adsorbate-free W (110) facet, surface W atom (bonded to 10 W, and to N of the adsorbate; 0.1 Å above the adsorbate-free surface's top heavy atom; one of 4 alike) beside the adsorbed product of the step Ti(NMe2)4 → Ti(NMe2)3* + NMe2*, coverage 0.88 per nm²; r2SCAN ΔSCF on r2SCAN+rVV10 geometries (remark: its lab check passed, but had no case like this; the product may have lower forms); W 4f7/2 binding energy (referenced to the Fermi level, calibrated to one measured line) 31.26 eV; E_B(W 4f7/2) − E_B(substrate W 4f7/2) -0.13 eV; ΔBE_initial(W 4f7/2) vs. substrate peak 0.02 eV; core-hole screening contribution to the W 4f7/2 BE shift relative to the substrate signal -0.15 eV